Computed values

Formula	Case	Method	Calculated direct gap E_g,dir [eV]
diamond-cubic germanium	at 2 gigapascals	LDA	0.556